Computed values

| Crystal | Space group | System | Functional | Remark | Result |
|---|---|---|---|---|---|
| a regular Hf-O bond near the interface of amorphous HfO2 on amorphous SiO2 | - | 2.1 Å into the amorphous HfO2 from interface 1, total charge 0, reaction: among the atoms of Hf-O + NH3, a step that breaks Hf-O, Hf-O, Hf-O, Hf-O, Hf-O, Hf-O, Hf-O and N-H and forms Hf-O, Hf-N, Hf-O and O-H | RPBE | one path at one site in one model; a more direct path may be much lower; an end point may not be fully relaxed; more than one step, with one saddle converged; not checked against measurements | activation barrier in the forward direction 2.55 eV; energy of the transition state relative to the final state 0.02 eV |
| gas-phase reaction ZnH2 + HF → ZnHF + H2 | - | - | PBE0-D3(BJ) | not checked against measurements | heat of reaction at 298 K (ΔH, negative if exothermic) -67.8 kJ/mol; reaction entropy at a temperature of 298 K and a pressure of 1 bar -11 J/(mol K) |
| beta-Si3N4 | P63/m | B on Si's site next to Ti on Si's site, charge -1, Cs symmetry, local vibrational mode: the 2nd highest of 3, in a phonon gap | RPBE at r2SCAN's lattice | its lab check passed, but had no case like this | harmonic vibrational frequency 822 1/cm |
| perovskite BaSnO3 | - | (001) film at 0% biaxial strain, space group I4/mcm, pseudocubic axes a ≤ b | LDA | not checked against measurements; its symmetry isn't settled | unit-cell edge length a 4.085 Å; lattice constant b 4.085 Å; unit-cell dimension c 4.084 Å; formula unit volume Vfu 68.16 Å3; average bond angle at the anions bridging octahedra 176.9 degrees |
| the Σ11 (441)/(-2-25)[1-10] asymmetric tilt grain boundary in diamond-cubic Si | - | - | HSE06 | not checked against measurements; may not be converged | ideal work of separation 2.71 J/m2 |
| polar orthorhombic (Pca21) HfO2 with Pb on 3.12% of the cation sites and compensating vacancies on 1.56% of the O sites | - | stress-free, one quasi-random Hf31PbO63 cell | HSE06 on r2SCAN+rVV10 geometries | not checked against measurements | calculated energy band gap (counting any defect levels) 4.30 eV |
| bare W(110) surface | - | reaction ethanedithiol → C2H5S2* + H* (by S-H scission; ethanedithiol = 1,2-ethanedithiol), surface cell area 1.13 nm² | optB88-vdW//r2SCAN+rVV10 | not checked against measurements | reaction energy from the separated reactants to the adsorbed products -4.05 eV |
| SnNb2C MAX phase | - | - | RPBE | not checked against measurements | areal ballistic conductance for transport normal to the (0001) plane 0.453 ×10¹⁵ S/m²; areal ballistic conductance for transport normal to the (10-10) plane 0.733 ×10¹⁵ S/m²; areal ballistic conductance for transport normal to the (11-20) plane 0.723 ×10¹⁵ S/m²; areal ballistic conductance for transport normal to the (10-11) plane 0.726 ×10¹⁵ S/m²; ⟨G/A⟩ in the ballistic limit, averaged over all plane normals 0.659 ×10¹⁵ S/m² |
| elementary step CH3CH2OH* + F* ⟶ CH3CH2O* + HF* on F-precovered Mo(110) at 10.7 F per nm² | - | supercell area of 1.12 nm² | harmonic transition-state theory on rev-vdW-DF2 | this method missed its lab check on clean surfaces' barriers; an adsorbed state may be short-lived; the layer has a lower arrangement that the search missed | log10 of the reverse rate constant in s⁻¹ at 300 °C, per site at unit coverages 7.1 |
| gas-phase reaction B(SiH3)Cl2 → BCl2 + SiH3 | - | - | a collision-limit estimate on ωB97M-V//PBE0-D3(BJ) | not checked against measurements | common logarithm of an upper bound on the high-pressure-limit rate constant in s⁻¹ at 200 °C -22.8; common logarithm of an upper bound on the high-pressure-limit rate constant in s⁻¹ at 300 °C -15.8; common logarithm of an upper bound on the high-pressure-limit rate constant in s⁻¹ at 400 °C -10.9 |
| O dangling bond backed by a single Hf near the interface of amorphous HfO2 deposited on monolayer MoS2 | - | d_int = 2.0 Å (in a-HfO2, from interface #1) | HSE06+D3(BJ) | one site in one model; shallow levels aren't counted | thermodynamically stable charge state for a Fermi energy at the VBM of single-layer MoS2 1 e; energetically most favourable defect charge with the Fermi level at the CB edge of a single MoS2 layer -1 e |
| ALD surface step Al(CH3CH(CH2)CH3)F2* → AlF2* + CH3CH(CH2)CH3* on the Al/Ni-terminated NiAl(110) slab | - | - | harmonic transition-state theory on rev-vdW-DF2 | this method missed its lab check on barriers | 200 °C forward rate constant, log10(k/s⁻¹) 4.0; 300 °C forward rate constant, log10(k/s⁻¹) 5.6; 400 °C forward rate constant, log10(k/s⁻¹) 6.7; log10 of the reverse rate constant in s⁻¹ at 300 °C, per site at unit coverages 10.5; log10 of the fraction of gas-phase collisions with the surface that lead to reaction at 300 °C 0.0 |
| gas-phase ion-pair formation e⁻ + Si(nPr) → Si⁻ + nPr⁺ (rearranged) + e⁻ | - | - | B2GP-PLYP-D3(BJ)//ωB97X-D3(BJ) | not checked against measurements | minimum energy thermochemically required for the reaction at 0 K 8.70 eV |
| reduced-density amorphous InGaZnO4 (ρ = 4.75 g cm⁻³) | - | O atom (neighbours Ga at 1.86 Å (which has 4 O), Zn at 1.99 Å (4 O), In at 2.13 Å (5 O); 1.7 Å from the defect) at an O vacancy (charge +2; the missing O was bonded to 1 In, 1 Ga and 1 Zn; nearest metals Zn at 2.0 Å, In at 2.3 Å, Ga at 2.9 Å, Zn at 3.2 Å and Ga at 3.3 Å) | r2SCAN with half a core hole | such values missed their lab check; a learned potential made the glass | O K-edge XAS onset shift vs. the same atom in the defect-free structure 0.08 eV; O K-edge NEXAFS centroid shift referenced to the same atom without the defect -0.08 eV |
| rutile TiO2 with 2 Al for Ti and 1 O vacancy in 8 formula units | - | lowest arrangement found, (001) film clamped to the lattice of RuO2, space group Cm, the ideal rutile cell's axes a ≤ b, single domain at 0 K and fixed strain | PBEsol | the same calculation in r2SCAN+rVV10 missed its lab check; undoped rutile TiO2 comes out much too soft | smallest eigenvalue of the static dielectric tensor 28.8; intermediate principal static relative permittivity 33.3; ε_static (largest eigenvalue) 72.9 |
| ZnO | - | point defect N_O, net magnetization 2 μB (q = +3), 1 μB (q = +2) | r2SCAN | one charge is never the lowest (negative U); one charge would lose its carrier to a band; from an extrapolated curve; such values missed their lab check | relaxation energy in charge state +3, from the equilibrium geometry of charge state +2 0.83 eV; Huang–Rhys factor on the q = +3 potential energy surface, starting from the q = +2 structure 29 |
| Cu | Fm-3m | under uniaxial strain perpendicular to (110), in-plane lattice parameters fixed | r2SCAN | past the first instability in r2SCAN | true axial stress σt under 33% tensile strain 22.3 GPa; true axial stress σt under 36% tensile strain 22.4 GPa; true axial stress σt under 39% tensile strain 22.5 GPa; true axial stress σt under 42% tensile strain 22.5 GPa; true axial stress σt under 45% tensile strain 22.5 GPa; true axial stress σt under 48% tensile strain 22.4 GPa |
| a-In–Ga–Zn–O with cation ratio In:Ga:Zn = 2:2:1 | - | O atom (bonded to 1 In, 1 Ga and 1 Zn; 2.89 Å from the defect) at interstitial H (charge +1; as a hydroxyl; nearest metals Ga at 2.4 Å, In at 2.5 Å, Ga at 2.7 Å, Ga at 2.8 Å and In at 3.2 Å) | r2SCAN | not checked against measurements; a learned potential made the glass; without the cell's charged background, about 0.2 eV higher per unit of positive charge; with the core hole its sign may differ | initial-state contribution to the O 1s binding energy shift from the average over O atoms in the defect-free film -0.14 eV; change in the atom's initial-state O 1s binding energy on introducing the defect 0.01 eV |
| monolayer MoS2, with one top S in 16 missing | - | etch step O3(g) → O (on 3 Mo) + O2 (near the surface, with no covalent bond to it) (O3 breaking its O-O bond), 1.40 nm² cell | ωB97M-V//r2SCAN+rVV10 | not checked against measurements | reaction energy with the separated reactants as the zero of energy -6.53 eV |
| zinc-blende BP | - | point defect Sn_P, atoms exchanged with reservoirs of the pure elements | HSE06 | not checked against measurements | defect formation enthalpy with the Fermi energy at midgap 3.68 eV; favored charge state for the Fermi level at the gap center -1 e; formation energy in the 0 charge state with the Fermi level at the valence band maximum 4.20 eV; formation energy in the -1 charge state with the Fermi level at the valence band maximum 4.66 eV |
| aqueous cleavage of the Si-O bond of SiF3-OSO2OH (a cluster model of SiO2 in sulfuric acid) by H3PO4 | - | 3 additional explicit water molecules, 1 M etchant, associative pathway, not the lowest path found | ωB97M-V/C-PCM//B3LYP-D4 | this method missed its lab check | Gibbs energy of activation at 25 °C taken as the largest increase from the reactants or any preceding minimum 46.2 kJ/mol |
| InP | F-43m | V_P at the (111) ISF, q = +1 | r2SCAN (VASP) | not checked against measurements; the reference site may not be converged; a lower structure may be missing; uncertain by about 0.005 eV from the potential step across the fault | dopant segregation energy at the site closest to the fault plane, taken from the side of the polar fault with the lower dopant energy, negative values meaning segregation is favored -0.070 eV |
| gas-phase oxidative addition CoCp(CO) + CH3OH → CoH(CH3O)Cp(CO) | - | - | r2SCAN-D4//ωB97X-D3(BJ) | the same calculation in ωB97M-V missed its lab check on transition metals' reaction enthalpies | heat of reaction ΔH at 298 K -6.4 kJ/mol |
| a-In–Ga–Zn–O with cation ratio In:Ga:Zn = 10:1:1 | - | O atom (bonded to 4 In at 2.10 to 2.30 Å), no defects, quench #3 | LAK on r2SCAN geometries | such values missed their lab check; a learned potential made the glass | electric quadrupole coupling constant C_Q of the O-17 nucleus 2.41 MHz |